gaseous InH2Ph (name: dihydrido(phenyl)indium) was studied in G0W0@ωB97X-D3(BJ)//ωB97X-D3(BJ) (remark: not checked against measurements), where its binding energy of occupied level 8 counted down from the HOMO, degenerate levels counted once equals 14.4 eV, its binding energy of occupied level 9 counted down from the HOMO, degenerate levels counted once equals 14.9 eV, its binding energy of occupied level 10 counted down from the HOMO, degenerate levels counted once equals 15.4 eV, its binding energy of occupied level 11 counted down from the HOMO, degenerate levels counted once equals 17.1 eV, its binding energy of occupied level 12 counted down from the HOMO, degenerate levels counted once equals 19.3 eV and its binding energy of occupied level 13 counted down from the HOMO, degenerate levels counted once equals 23.2 eV. Within G0W0@ωB97X-D3(BJ)//ωB97X-D3(BJ), gaseous Zn(allyl)Cl (name: (allyl)chlorozinc) (remark: not checked against measurements) is found to have a binding energy of occupied level 8 counted down from the HOMO, degenerate levels counted once of 16.1 eV, a binding energy of occupied level 9 counted down from the HOMO, degenerate levels counted once of 17.7 eV, a binding energy of occupied level 10 counted down from the HOMO, degenerate levels counted once of 17.8 eV, a binding energy of occupied level 11 counted down from the HOMO, degenerate levels counted once of 18.8 eV, a binding energy of occupied level 12 counted down from the HOMO, degenerate levels counted once of 22.1 eV and a binding energy of occupied level 13 counted down from the HOMO, degenerate levels counted once of 24.3 eV.